First-principles data

Mo2V7(100) slab [C2/m, No. 12], 9.0 Å thick film; PET-OMAD-S (machine-learned potential); surface energy per unit area: 3.0 J/m^2
In2Zn2Mg2Sr(11-20) slab [R-3m, No. 166], 9.2 Å thick film; r²SCAN; surface energy per unit area: 0.8 J/m^2
KLi2As [Pmmn], (010) surface, 9.9 Å film; GGA-PBEsol; surface energy per unit area: 0.4 J/m^2
Cd3LiCsO4(010) slab [Cm, No. 8], 7.5 Å thick film; DFT-LDA; surface energy per unit area: 1.0 J/m^2
antimony oxysulfide (Sb2OS2) [Cmc21, No. 36], (110) surface plane, 11.1 Å thick film; r²SCAN (remark: doubtful: it includes the strain energy of another functional's geometry); surface energy per unit area: 0.1 J/m^2
CaAg4Zn2 [I4/mmm], (101) surface, 12.5 Å film; BLYP (remark: doubtful: it includes the strain energy of another functional's geometry); surface energy per unit area: 0.5 J/m^2
GaNi8Pt2(110) slab [C2/m, No. 12], 6.9 Å thick film; GGA-PBEsol; surface energy per unit area: 2.6 J/m^2
WTiO3(001) slab [C2/m, No. 12], 13.3 Å thick film; HSE (remark: doubtful: it includes the strain energy of another functional's geometry); surface energy per unit area: 0.9 J/m^2